Ti2MoAl2 in Amm2 by DFT-r2SCAN => crystallographic density Dx 5.130 g/cc, average nearest-neighbor distance ⟨dNN⟩ 2.644 Å, cell length a 2.703 Å, unit-cell edge length b 4.384 Å, unit cell dimension c 13.42 Å, average nearest-neighbor distance at the 11-coordinate Mo site 2.768 Å
Sb3GaAlN5 in #160 by DFT-r2SCAN => crystallographic density Dx 5.906 g/cc, average nearest-neighbor distance ⟨dNN⟩ 2.036 Å, cell length a 3.220 Å, unit cell dimension c 49.97 Å, average nearest-neighbor distance at the 4-coordinate Sb site 2.303 Å
c-Zr3N4, -1% biaxial strain in the (001) plane by DFT-HSE06 => crystallographic density Dx 7.260 g/cc, average nearest-neighbor distance ⟨dNN⟩ 2.202 Å, shortest N nearest-neighbour distance 2.200 Å, maximum first-shell N–neighbour separation r_max 2.635 Å, ε⊥ (normal to the (001) plane) 0.617 %; vs experiment: unstrained Zr3N4 (cubic (c-Zr3N4), I-43d): density = 7.15 g/cm³
Ca4MgCdPd4 in #12 by DFT-r2SCAN => crystallographic density Dx 5.305 g/cc, average nearest-neighbor distance ⟨dNN⟩ 2.823 Å, cell length a 7.349 Å, unit-cell edge length b 8.724 Å, unit cell dimension c 7.357 Å, lattice angle β of the conventional cell 106.4 deg
LuMn2Sb2 in P-3m1 by DFT-PBEsol (remark: doubtful) => crystallographic density Dx 7.950 g/cc, unit cell dimension c 6.814 Å, average nearest-neighbor distance at the 6-coordinate Lu site 3.017 Å
InGaAsP in #24 by DFT-r2SCAN => crystallographic density Dx 5.003 g/cc, average nearest-neighbor distance ⟨dNN⟩ 2.447 Å, cell length a 5.790 Å, unit-cell edge length b 5.794 Å, unit cell dimension c 11.49 Å, average nearest-neighbor distance at the 4-coordinate P site 2.477 Å
CaTaP2 in R-3m by DFT-r2SCAN => crystallographic density Dx 6.110 g/cc, average nearest-neighbor distance ⟨dNN⟩ 2.624 Å, cell length a 3.668 Å, unit cell dimension c 19.80 Å, average nearest-neighbor distance at the 6-coordinate Ta site 2.558 Å
Na2LiAs in #194 by DFT-PBEsol => crystallographic density Dx 2.475 g/cc, average nearest-neighbor distance ⟨dNN⟩ 2.846 Å, cell length a 4.657 Å, unit cell dimension c 9.133 Å, average nearest-neighbor distance at the 11-coordinate As site 2.970 Å
CaPdF6 in #225 by DFT-r2SCAN => crystallographic density Dx 3.044 g/cc, average nearest-neighbor distance ⟨dNN⟩ 1.947 Å, cell length a 8.283 Å, average nearest-neighbor distance at the 6-coordinate Ca site 2.236 Å; vs experiment: CaPdF6 (LiSbF6 type, R-3): density = 3.81 g/cm³ (X-ray)
VMo3 in #225 by DFT-r2SCAN => crystallographic density Dx 9.346 g/cc, average nearest-neighbor distance ⟨dNN⟩ 2.694 Å, cell length a 6.221 Å, mean Mo–neighbor distance (8 nearest neighbors) 2.694 Å, mean V–neighbor distance (8 nearest neighbors) 2.694 Å
Be4ZnSe5 in #119 by DFT-r2SCAN => crystallographic density Dx 4.517 g/cc, average nearest-neighbor distance ⟨dNN⟩ 2.263 Å, cell length a 3.712 Å, unit cell dimension c 26.49 Å, average nearest-neighbor distance at the 4-coordinate Be site 2.249 Å
RbC in Immm by DFT-HSE06 => crystallographic density Dx 2.644 g/cc, average nearest-neighbor distance ⟨dNN⟩ 2.213 Å, cell length a 5.040 Å, unit-cell edge length b 6.284 Å, unit cell dimension c 7.732 Å, average nearest-neighbor distance at the 6-coordinate Rb site 3.216 Å
InGa2AlPN3 in #25 by DFT-r2SCAN => crystallographic density Dx 5.180 g/cc, average nearest-neighbor distance ⟨dNN⟩ 1.994 Å, cell length a 3.418 Å, unit-cell edge length b 6.796 Å, unit cell dimension c 4.889 Å, mean N–neighbor distance (4 nearest neighbors) 2.041 Å
Cs2ZnO2 in #139 by DFT-r2SCAN => crystallographic density Dx 4.470 g/cc, average nearest-neighbor distance ⟨dNN⟩ 2.230 Å, cell length a 4.414 Å, unit cell dimension c 13.85 Å, average nearest-neighbor distance at the 5-coordinate Cs site 3.115 Å
NaClF6 in #148 by DFT-PBEsol => crystallographic density Dx 2.645 g/cc, average nearest-neighbor distance ⟨dNN⟩ 1.889 Å
Ba2TiOS3 in #71 by DFT-r2SCAN => crystallographic density Dx 4.561 g/cc, average nearest-neighbor distance ⟨dNN⟩ 2.517 Å, cell length a 3.979 Å, unit-cell edge length b 4.935 Å, unit cell dimension c 16.12 Å, average nearest-neighbor distance at the 2-coordinate Ti site 1.990 Å
Y3CuO6 in #10 by DFT-r2SCAN => crystallographic density Dx 5.603 g/cc, average nearest-neighbor distance ⟨dNN⟩ 2.021 Å, cell length a 3.685 Å, unit-cell edge length b 5.374 Å, unit cell dimension c 6.563 Å, lattice angle β of the conventional cell 103.6 deg
KAgPCl6 in #5 by DFT-r2SCAN => crystallographic density Dx 2.615 g/cc, average nearest-neighbor distance ⟨dNN⟩ 2.396 Å, cell length a 7.841 Å, unit-cell edge length b 10.75 Å, lattice angle β of the conventional cell 112.9 deg, average nearest-neighbor distance at the 6-coordinate P site 2.347 Å
Ga2TeS2 in #109 by DFT-r2SCAN => crystallographic density Dx 4.220 g/cc, average nearest-neighbor distance ⟨dNN⟩ 2.350 Å, cell length a 7.139 Å, unit cell dimension c 10.23 Å, mean S–neighbor distance (2 nearest neighbors) 2.322 Å, mean Te–neighbor distance (2 nearest neighbors) 2.561 Å
RbHgAuS2 in Cmme by DFT-HSE06 => crystallographic density Dx 6.258 g/cc, average nearest-neighbor distance ⟨dNN⟩ 2.601 Å, cell length a 6.973 Å, unit-cell edge length b 13.64 Å, unit cell dimension c 6.105 Å, average nearest-neighbor distance at the 4-coordinate Hg site 2.614 Å
Ca2MgN2 in #9 by DFT-r2SCAN => crystallographic density Dx 2.730 g/cc, average nearest-neighbor distance ⟨dNN⟩ 2.185 Å, cell length a 10.50 Å, unit-cell edge length b 5.823 Å, unit cell dimension c 6.230 Å, lattice angle β of the conventional cell 122.2 deg
ordered Hf0.25Ti0.75S2 in #166 by DFT-r2SCAN => crystallographic density Dx 3.902 g/cc, average nearest-neighbor distance ⟨dNN⟩ 2.443 Å, cell length a 6.964 Å, unit cell dimension c 17.59 Å, mean Ti–neighbor distance (6 nearest neighbors) 2.437 Å, mean Hf–neighbor distance (6 nearest neighbors) 2.521 Å
HfSTe in #166 by r2SCAN+D3(BJ) => crystallographic density Dx 6.997 g/cc, average nearest-neighbor distance ⟨dNN⟩ 2.655 Å, cell length a 3.798 Å, unit cell dimension c 38.55 Å, average nearest-neighbor distance at the 3-coordinate Hf site 2.541 Å
ordered Zn0.75Hg0.25S in #65 by DFT-PBEsol => crystallographic density Dx 6.372 g/cc, average nearest-neighbor distance ⟨dNN⟩ 2.485 Å, cell length a 7.426 Å, unit-cell edge length b 10.18 Å, unit cell dimension c 3.621 Å, average nearest-neighbor distance at the 6-coordinate Zn site 2.549 Å